DFT results

an isolated pair of neutral La and Pb atoms, lowest electronic state found, classical scattering by the repulsive part of the potential, by centre-of-mass energy by scalar-relativistic PBE0 (remark: not checked against measurements) → diffusion cross section at 100 eV 6.46 Å², diffusion cross section at 300 eV 4.11 Å², diffusion cross section at 1000 eV 2.37 Å², diffusion cross section at 3000 eV 1.32 Å²
isolated neutral Tc–Re atom pair, lowest electronic state found, classical scattering by the repulsive part of the potential, by centre-of-mass energy by scalar-relativistic LDA (remark: not checked against measurements) → diffusion cross section at 100 eV 4.63 Å², diffusion cross section at 300 eV 3.21 Å², diffusion cross section at 1000 eV 1.93 Å², diffusion cross section at 3000 eV 1.09 Å²